Computed values

AgV2Br6 (space group P-31m) was studied in r2SCAN+U+rVV10, where its n(Ag 4d) per atom summed over filled states equals 9.9, its occupied Ag 4d band center relative to the Fermi level equals -2.91 eV, its n(V 3d) per atom summed over filled states equals 3.6, its occupied V 3d band center relative to the Fermi level equals -1.70 eV, its n(Br 4p) per atom summed over filled states equals 5.4 and its occupied Br 4p band center relative to the Fermi level equals -3.18 eV. Within r2SCAN+rVV10, GeTeSe (space group P21/m) is found to have a n(Ge 4s) per atom summed over filled states of 1.7, an occupied Ge 4s band center relative to the Fermi level of -7.85 eV, a n(Ge 4p) per atom summed over filled states of 2.2, a n(Te 5s) per atom summed over filled states of 1.9, an occupied Te 5s band center relative to the Fermi level of -11.66 eV and a n(Te 5p) per atom summed over filled states of 4.0.